We ran DFT (PBE) on Ti2AlB2 (P-6m2) and found that its formation energy is -0.79 eV per atom. We ran r2SCAN meta-GGA on Na3Au7Ga5 (C2) (non-spin-polarized) and found that its formation energy is -0.32 eV per atom.